Computed values

* Ta3B2 in P4/mbm, r2SCAN structure: r2SCAN + spin-orbit coupling a-axis ρ₀λ figure of merit in the constant-mean-free-path approximation 18.9 ×10⁻¹⁶ Ω m², product of bulk resistivity and electron mean free path for current along c, with constant mean free path 11.5 ×10⁻¹⁶ Ω m², resistivity scaling figure of merit ρλ (constant-λ approximation, from orientation-averaged σ) 15.5 ×10⁻¹⁶ Ω m²
* reaction Ir(acac)3* + H* → Ir(acac)2* + Hacac* on Ir(211), Hacac: acetylacetone (enol), acac: acetylacetonate: r2SCAN+rVV10//rev-vdW-DF2 (remark: the same calculation in rev-vdW-DF2 missed its lab check; the path may rise further; only an estimate, as no saddle converged) reaction barrier referenced to the separately adsorbed reactants 2.26 eV
* Σ19 (331)[1-10] symmetric tilt grain boundary in rock-salt TiN: r2SCAN + Landauer transport (remark: this method missed its lab check on pure metals' clean boundaries; may not be converged) RA 0.907 fΩ m², R̄ 53.8 %, conductance per area from the Landauer formula 0.5935 ×10¹⁵ S/m²
* amorphous InGaZnO4 (cooled at 3 K/ps), O atom (neighbours Ga at 1.88 Å (which has 3 O), Ga at 1.88 Å (4 O), Zn at 2.09 Å (4 O); 2.52 Å from the defect) at an O vacancy (charge +1; the missing O was bonded to 2 Ga and 2 Zn; nearest metals Ga at 1.8 Å, Zn at 2.0 Å, Zn at 2.3 Å, Ga at 2.4 Å and Ga at 3.6 Å): DFT-r2SCAN (remark: a learned potential made the glass; this form is never the stable one in HSE06) s-orbital spin population in the atom's PAW sphere 0.005 electrons, p-electron spin moment of the atom within its PAW sphere 0.048 electrons
* amorphous HfO2 with 6.7 OH per 100 Å² of surface, (cyclopentadienyl)tris(dimethylamido)hafnium adsorbed on a full inhibitor layer of 3-hexyne (bound by hexyne + H* → C6H11*; 2.5 per nm²), less one molecule per cell,, 1.19 nm² cell, gas at 10 Pa: transition-state theory on HSE06-D3(BJ)//r2SCAN+rVV10 (remark: not checked against measurements; one patch of a glass that a learned potential made; with estimated vibrations) log10 θ_mol,eq (fractional, non-reactive) at 250 °C -4.3
* amorphous SiO2 with 4.1 OH per 100 Å² of surface, tricarbonyl(trimethylenemethane)ruthenium adsorbed on a full inhibitor layer of pivalic acid (bound by tBuCOOH + OH* → C5H9O2* + H2O; 2.8 per nm²), less one molecule per cell,, 1.45 nm² cell, gas at 10 Pa: transition-state theory on rev-vdW-DF2//r2SCAN+rVV10 (remark: not checked against measurements; one patch of a glass that a learned potential made; the slab has a lower form; with estimated vibrations) log10 θ_mol,eq (fractional, non-reactive) at 250 °C -8.3
* missing Si atom near the interface of SiO2 on the polar faces of 4H-SiC, 5.8 Å into the 4H-SiC from interface 1, the Si face, (0001), of 4H-SiC against SiO2, at a site bonded to 4 C: DFT-HSE06 (remark: one site in one model; a metastable level; this method missed its lab check) ε_vert(-1 → -2) − E_VBM of 4H-SiC 2.74 eV, structural relaxation energy after vertical charging, q = -1 to q = -2 0.42 eV, ε_vert(-2 → -1) − E_VBM of 4H-SiC 1.98 eV, structural relaxation energy after vertical charging, q = -2 to q = -1 0.35 eV, mass-weighted structural difference between the equilibrium geometries in charge states -1 and -2 1.0 amu^½ Å
* hafnium-doped wurtzite AlN (18.8% of the cation sites) with 6.25% compensating cation vacancies, stress-free, one quasi-random Al36Hf9N48 cell: DFT (LDA) (remark: the same calculation in r2SCAN+rVV10 missed its lab check) piezoelectric coupling coefficient k_t^2 22.6 %
* hydrogenated amorphous silicon carbonitride (SiCN:H) with 39% H (modelled as Si36N22C28H54), reaction Si-N + H2S → Si-SH + H-N of one molecule with one Si-N bond, at one 1.73 Å bond picked as typical, with the attacked Si bonded to 2 N and 2 C, and the leaving N to 1 H and 2 Si at angles of 121° and 123° to the bond: r2SCAN+rVV10 (remark: this method missed its lab check on reaction energies; the glass is a bond-switching model; the attacked bond doesn't fully break) Gibbs free energy of reaction at 25 °C with each gas at 1 bar 1.52 eV, Gibbs free energy of reaction at 400 °C with each gas at 1 bar 2.17 eV, Gibbs free energy of reaction at 900 °C with each gas at 1 bar 2.99 eV
* Cu(111) + 4.6 Cl nm⁻² (terrace), etch step *CuCl + *Cl → CuCl2(g) (the Cu is an adatom, and takes Cl from the terrace), 0.88 nm² cell: r2SCAN+rVV10 (remark: not checked against measurements) reaction barrier 0.11 eV, E_a,rev (from the adsorbed products) 0.43 eV
* amorphous In-Zn oxide (In:Zn = 1:3), Zn atom (bonded to 4 O; 3.12 Å from the defect) at an O vacancy holding one H (charge -1; as H on metal; the missing O was bonded to 1 In and 3 Zn; nearest metals Zn at 2.0 Å, Zn at 2.1 Å, Zn at 2.4 Å, In at 2.5 Å and Zn at 3.1 Å): LAK on r2SCAN geometries (remark: such values missed their lab check; a learned potential made the glass; it may ionize in a larger cell; metals trap two of the electrons, and in HSE06 such forms are almost never as stable as charge +1; includes a lasting rearrangement of the glass; the sign means little, as η is near 1) zinc-67 quadrupolar coupling C_Q -17.0 MHz
* Cl-transfer step from adsorbed SiCl3 to the Mo(110) surface, SiCl3* → SiCl2* + Cl*: harmonic transition-state theory on RPBE//rev-vdW-DF2 (remark: the saddle is mainly another motion than the bond's breaking) log10 k_fwd (s⁻¹) at 200 °C 11.9, log10 k_fwd (s⁻¹) at 300 °C 12.0, log10 k_fwd (s⁻¹) at 400 °C 12.0, log₁₀(k_−1/s⁻¹), reverse step, per site with θ = 1 for each reacting adsorbate, T = 300 °C 6.5
* *MoO2I2 → *MoO2I + *I on Mo3Si(110) (Si-terminated): optB88-vdW//rev-vdW-DF2 (remark: this method puts whole depositions too far uphill) energy of reaction with all species adsorbed separately 0.09 eV
* scandium germanide ScGe2 in Cmcm, #63: r2SCAN + spin-orbit coupling (remark: not checked against measurements) specific Sharvin conductance, (111) plane 0.622 ×10¹⁵ S/m², orientation-averaged ballistic conductance per unit area 0.581 ×10¹⁵ S/m²
* diamond cubic Si in Fd-3m, interstitial H, net spin 1 μB at charge 0 and 0 μB at charge -1, in a metastable form at charge 0: r2SCAN + one-dimensional multiphonon theory with HSE06 coupling (remark: one charge is never the lowest (negative U); from an extrapolated curve; other routes probably dominate; such values missed their lab check badly, and real capture can be far faster) direct non-radiative multiphonon capture cross-section for holes at 300 K, defect initially in charge state -1 3.1e-14 cm²
* gas-phase reaction SiBr3 → SiBr2 + Br: a collision-limit estimate on ωB97M-V//PBE0-D3(BJ) (remark: not checked against measurements) upper limit of log10 k∞ (k∞ in s⁻¹) at 200 °C -4.9, upper limit of log10 k∞ (k∞ in s⁻¹) at 300 °C -1.2, upper limit of log10 k∞ (k∞ in s⁻¹) at 400 °C 1.4
* CH3 adsorbed on Ni-terminated δ-Ni2Si(100) (axes b < a < c), 1.05 nm² cell: rev-vdW-DF2 (remark: not checked against measurements) average adsorption energy per adsorbate at a coverage of 9.6 nm⁻² (negative if bound) -1.77 eV
* gas-phase dissociative electron attachment e⁻ + W(iPr)F5 → W(iPr)F4 + F⁻: B2GP-PLYP-D3(BJ)//ωB97X-D3(BJ) (remark: not checked against measurements) minimum energy thermochemically required for the reaction at 0 K 0.94 eV
* gas-phase dissociative electron attachment e⁻ + AuMe3(PMe3) → AuMe2(PMe3) + CH3⁻: r2SCAN-D4//ωB97X-D3(BJ) (remark: not checked against measurements) minimum energy thermochemically required for the reaction at 0 K 2.40 eV
* pristine anatase TiO2(101), etch step *TiBr + HBr(g) → *TiBr-Br + H (on 1 O) (HBr splitting its H-Br bond; once the site has reacted with 1 HBr), 1.16 nm² cell: r2SCAN+rVV10 theoretical pre-reaction bandgap of the thin slab with surface states 2.01 eV
* bare Ru(0001) slab, Cl atom (bonded to 3 Ru of the surface) of reacted ClF3 (split into Cl (on Ru) and 3 × F (on Ru)), coverage 0.99 per nm²: PBEsol ΔSCF on r2SCAN+rVV10 geometries (remark: its lab check passed, but had no case like this; other products may be lower) Cl 2p3/2 binding energy (referenced to the Fermi level, calibrated to one measured line) 199.00 eV
* B3-type GaN with cation-site occupancies of 8.33% Ca and 8.33% Ge, stress-free, one quasi-random Ga40Ca4Ge4N48 cell: r2SCAN+rVV10 crystal volume per cation-sublattice site 23.45 Å^3
* aqueous [Pd(OH)4(H2O)2] complex, octahedral, singlet: B3LYP-D4/C-PCM with 12 explicit outer waters average Pd–OH bond length 1.979 Å, mean Pd–O(aqua) distance 2.084 Å, mean H-bond count with outer waters (solute as donor) 7, average number of hydrogen bonds accepted from outer-sphere water molecules 6.7
* HBr adsorbed on N-terminated ε-TaN(10-11): rev-vdW-DF2 shortest adsorbate-to-substrate Br–Ta bond distance 2.67 Å, Br–H bond length in the adsorbate 1.52 Å
* TiF4/monoclinic ZrO2(-111) adsorption system, bare surface, coverage 0.75 per nm², intact: ωB97M-V//r2SCAN+rVV10 (remark: not checked against measurements) adsorption energy (negative if bound) -3.01 eV
* amorphous HfO2 on an amorphous In3GaZn2O8 substrate, Zn atom (bonded to 3 O at 1.84 to 2.07 Å and 1 N at 1.92 Å; bonded to the added N; 1.9 Å into the amorphous In3GaZn2O8 from the interface) at N on O's site with added H (charge +3; spin moment 1 μB; 1.8 Å into the amorphous In3GaZn2O8 from the interface) in a stack: r2SCAN ΔSCF on HSE06 geometries (remark: atoms' shifts narrowly missed their lab check; one small model of the interface; the mean of any spin-split line; includes a wider rearrangement of the stack; atoms move off their sites; a lower structure may be missing) Zn 2p chemical shift relative to the same atom in the absence of the defect 0.47 eV
* 2H-MoSe2, Ta interstitial: DFT-HSE06 (remark: a lower state may be missing; a charge may not be stable; this method missed its lab check) q_max (stable charge states) 3 e
* gas-phase reaction Si(NMe2)3(OiPr) → SiH(NMe2)3 + Me2CO: transition-state theory on CCSD(T)//PBE0-D3(BJ) (remark: not checked against measurements) log10 of the high-pressure-limit rate constant in s⁻¹ at 200 °C -19.7, log10 of the high-pressure-limit rate constant in s⁻¹ at 300 °C -14.0, log10 of the high-pressure-limit rate constant in s⁻¹ at 400 °C -9.9
* pair of neutral Na and Hf atoms in vacuum, lowest electronic state found, the interaction energy over the bare nuclei's repulsion: scalar-relativistic r2SCAN (remark: not checked against measurements; lacks spin-orbit coupling, which matters here) screening function at an interatomic distance of 0.9 Å 0.0109, screening function at an interatomic distance of 1 Å 0.00804, screening function at an interatomic distance of 1.1 Å 0.00594, screening function at an interatomic distance of 1.2 Å 0.00437, screening function at an interatomic distance of 1.3 Å 0.00320, screening function at an interatomic distance of 1.4 Å 0.00233
* amorphous Si3N4 surface with 4.3 NH2 nm⁻² and 4.3 NH nm⁻², reaction HexSH → C6H13S* + H* (by S-H scission, opening one of the surface's Si-N bonds; HexSH = hexanethiol), 1.16 nm² cell, gas at 10 Pa: transition-state theory on optB88-vdW//r2SCAN+rVV10 (remark: r2SCAN+rVV10 missed its lab check on sticking probabilities; its edge-sharing tetrahedra may be unusually reactive; one patch of a glass that a learned potential made; the slab has a lower form; with estimated vibrations) log10 of the forward rate constant from the adsorbed state (s⁻¹) at 250 °C 3.5
* TiSi2 in Cmcm, free-standing 0.9 nm thick (010) film, 6 atomic layers, both faces Si-terminated and cut 1.99 Å above the next Ti layer: PBEsol on rescaled r2SCAN geometries (remark: this method missed its lab check on elements' work functions) Φ 5.18 eV
* gaseous CoCl2(NH2)⁺, sextet, cation of: amidodichlorocobalt: B2GP-PLYP-D3(BJ)//ωB97X-D3(BJ) (remark: the doublet is spin-contaminated, so the true gap may differ much) relative electronic energy of the doublet (sextet = 0) 0.46 eV